First-principles data

Crystal & System & Functional & Remark & Activation barrier for ferroelectric switching [meV per formula unit] & Energy of the polarization-reversed state with respect to the starting state, for a fixed dopant arrangement [meV per formula unit] & ½ΔP on switching, c-axis component [μC/cm²] \\
\hline
polar Pca2₁ phase of ZrO$_{2}$ with 3.12 cat.% Mg and compensating vacancies on 1.56% of O sites & (111) film at +1% biaxial strain, one quasi-random Zr31MgO63 cell, uniform polarization reversal through the tetragonal structure & PBEsol & not checked against measurements & 26.2 & 6.1 & 47.5 \\